Calculated properties

Formula & Symmetry & Case & Method & Remark & Result & experiment \\
\hline
Li4RuGa2 intermetallic & #166 & - & DFT-r2SCAN & - & bulk modulus B 45 GPa & - \\
ZnIn2TeS3 & #10 & - & r2SCAN+rVV10 & - & volume 25.4 Å³ per atom & - \\
Sc2ReTc3 intermetallic & #194 & (10-12) facet & DFT-r2SCAN & - & WF 3.73 eV & - \\
LiCo2 intermetallic & #227 & - & DFT-r2SCAN & - & mass density 5.51 g/cm³; energy relative to the most stable decomposition products 199 meV/atom; cohesive energy 3.46 eV atom⁻¹; N(EF) 0.67 per eV per atom & - \\
Pd3Ga intermetallic & #221 & - & DFT-r2SCAN & - & volume 14.7 Å³ per atom & - \\
ordered Ga2Te1.5Se1.5 & #1 & - & DFT-HSE06 & - & theoretical lowest direct bandgap 2.00 eV & - \\
TaPt3 intermetallic & #59 & - & DFT-r2SCAN & - & formation energy per atom -0.76 eV atom⁻¹ & - \\
Mo3Te2Se4 & Cm & - & G0W0@r2SCAN (with r2SCAN's spin-orbit coupling added) & - & theoretical lowest direct G₀W₀ quasiparticle gap including SOC 1.37 eV; theoretical energy of the minimum direct gap above Eg in G₀W₀ with SO coupling 0.17 eV & - \\
InGeS3 & #162 & - & r2SCAN+rVV10 & - & max. principal κL (300 K, BTE, r2SCAN) 7.20 W m-1 K-1 & - \\
SiP & R3m & - & r2SCAN+rVV10 & - & modulus of rigidity (G) 31 GPa; Young's modulus of elasticity 75 GPa & - \\
Al7Si2P7 & R3m & - & DFT-r2SCAN & - & optical permittivity ε_opt 8.24; frequency of the lowest-lying optic mode at the zone centre 107 1/cm; maximum zone-center phonon frequency with LO-TO splitting 508 1/cm; mean polar phonon frequency 437 1/cm & - \\
barium strontium titanium oxide BaSr3Ti4O12 & #107 & - & DFT-HSE06 & - & lattice contribution to the a-axis thermal conductivity at 300 K (HSE06 + BTE) 4.79 W m-1 K-1; b-axis lattice thermal conductivity at 300 K (HSE06, phonon BTE) 4.79 W m-1 K-1; κL along c at 300 K (HSE06, phonon BTE) 2.96 W m-1 K-1; phonon mean free path at which the normalized cumulative κL reaches 0.5 (BTE with HSE06, T = 300 K) 1.9 nm; isotropic average of κl at 300 K in the absence of isotopic disorder (HSE06 Boltzmann transport calculation) 4.18 W m-1 K-1; relative contribution of four-phonon processes to the scattering of heat-carrying modes at 300 K, from the Boltzmann transport equation with HSE06 19.6 % & - \\
3R-LiTiS2 & R-3m & - & DFT-r2SCAN & - & mass density 3.04 g/cm³; energy relative to the most stable decomposition products 7 meV/atom; cohesive energy 4.67 eV atom⁻¹; N(EF) 0.24 per eV per atom & - \\
K2Se3 (dipotassium triselenide) & #36 & - & an independent-particle absorption spectrum (r2SCAN+rVV10, shifted to HSE06's gap) & - & independent-particle birefringence Δn in the long-wavelength limit 0.799; variation of the optical absorption onset with polarisation 0.41 eV; independent-particle refractive index in the long-wavelength limit 2.40; electronic contribution to the relative permittivity at the independent-particle level 5.78; photovoltaic efficiency limit for an absorber thickness of 100 nm 21.8 %; theoretical offset of the absorption edge above Eg 0.13 eV & - \\
LaNiGa2 & Cmcm & - & DFT-r2SCAN & - & bulk modulus B 90 GPa & - \\
Lu2S3 (lutetium sesquisulfide) & #167 & - & DFT-HSE06 & - & theoretical bandgap 3.49 eV & band gap 3.18 eV (corundum) \\
AcZnAsO & R-3m & - & DFT-HSE06 & - & lattice contribution to the thermal conductivity at 300 K, maximum over all directions (Boltzmann transport, HSE06) 7.72 W m-1 K-1 & - \\
CaIn2As2Se2S2 & R-3m & - & a learned potential, on a structure that the potential relaxed and DFT didn't & - & MLIP-relaxed volume (no DFT relaxation) 25.60 Å³ per atom; formation energy from a machine-learning potential on its own relaxed structure without DFT relaxation -0.874 eV atom⁻¹; ΔE_MLIP vs. competing phases (MLIP-relaxed, not DFT-relaxed) 63 meV/atom & - \\
BiNbO4 & Pnna & - & DFT-r2SCAN & - & bulk modulus B 88 GPa & - \\
Cu4Si5S8(1 0 1) slab & #119 & - & DFT-r2SCAN & may be polar & surface energy σ 0.46 J/m2 & - \\
Ta2WOs intermetallic & #225 & - & DFT-r2SCAN & - & total magnetic moment per atom 0.00 μB per atom & - \\
rhenium ruthenium phosphide ReRuP & #62 & - & DFT-r2SCAN & - & bulk modulus B 294 GPa & - \\
magnesium nickel oxide Mg11NiO12 & #123 & temperature: 300, grain: 20 & Boltzmann equation in PET-OMat, on a structure that the potential relaxed and DFT didn't & - & average lattice thermal conductivity at 300 K from the Boltzmann transport equation with a machine-learned potential 25.06 W m-1 K-1; average isotopically pure lattice thermal conductivity at 300 K (BTE, machine-learning potential) 26.66 W m-1 K-1; average phonon broadening relative to mode frequency at 300 K from the BTE with a machine-learning force field 1.05 %; four-phonon scattering fraction for heat-carrying phonons at 300 K (BTE, MLIP) 8.8 %; Λ50 at 300 K (phonon BTE, MLIP) 26.4 nm; mean LTC in 20 nm grains at 300 K from Boltzmann transport calculations using a machine-learned force field 10.59 W m-1 K-1 & - \\
mercury indium sulfide HgIn4S6 & #12 & - & r2SCAN+rVV10 & - & formation energy per atom -0.60 eV atom⁻¹ & - \\